Simulation summary

vdW-DF-C09 predicts that the (100) surface plane of LiCaBi (Pnma) (film thickness 3.8 Å) (remark: doubtful: it includes the strain energy of another functional's geometry) has a surface energy of 0.80 J/m². HSE06 hybrid DFT predicts that the (10-10) surface plane of MnFeAs (P-62m) (film thickness 16.1 Å) (remark: doubtful: it includes the strain energy of another functional's geometry) has a surface energy of 0.74 J/m². MACE-MPA-0 (machine-learned potential) predicts that the (11-20) surface plane of ordered Sc2CS0.5Se0.5 (P-6m2) (film thickness 8.6 Å) has a surface energy of 1.61 J/m². MS-PBEl gives the (100) surface of Ca2MgO3 (Immm) (9.7 Å film) (remark: doubtful: it includes the strain energy of another functional's geometry) a surface energy of 1.56 J/m². r2SCAN meta-GGA gives the (11-20) surface plane of ZnHfN2 (P3m1) (film thickness 9.7 Å) a surface energy of 1.69 J/m². HSE06 hybrid DFT predicts that the (101) surface of AuCu (I41/amd) (10.3 Å film) (remark: doubtful: it includes the strain energy of another functional's geometry) has a surface energy of 1.32 J/m². MACE-MPA-0 (machine-learned potential) gives the (110) surface plane of NbNiSn (F-43m) (film thickness 6.3 Å) a surface energy of 1.62 J/m². DFT (PBEsol) gives the (100) surface plane of MgIrP (Pnma) (film thickness 12.7 Å) a surface energy of 1.43 J/m². HSE03 predicts that the (101) surface plane of Zr4CoPt (P4/mcc) (film thickness 6.2 Å) (remark: doubtful: it includes the strain energy of another functional's geometry) has a surface energy of 1.81 J/m². r²SCAN+D3(BJ) predicts that the (11-20) surface plane of ZnInPS (R3m) (film thickness 12.0 Å) has a surface energy of 0.69 J/m². HSE06 hybrid DFT predicts that the (111) surface of Pu3Ga (Pm-3m) (5.1 Å film) (remark: not the ground state; doubtful: it includes the strain energy of another functional's geometry) has a surface energy of 0.72 J/m². DFT-LDA predicts that the (110) surface of V3C (Cmcm) (8.4 Å film) (remark: doubtful: it includes the strain energy of another functional's geometry) has a surface energy of 3.80 J/m². DFT (PBEsol) gives the (001) surface of Pd3AuZn (C2/c) (9.0 Å film) a surface energy of 1.40 J/m². r²SCAN+rVV10 gives the (010) surface plane of ScBi3O6 (P21/c) (film thickness 12.3 Å) a surface energy of 0.71 J/m². PET-OMat-S (machine-learned potential) gives the (11-20) surface plane of ordered Cd0.5Zn0.5S0.75Te0.25 (R3m) (film thickness 6.1 Å) a surface energy of 0.21 J/m². SOGGA predicts that the (110) surface plane of CoB (cobalt monoboride) (I41/amd) (film thickness 6.2 Å) (remark: doubtful: it includes the strain energy of another functional's geometry) has a surface energy of 2.71 J/m².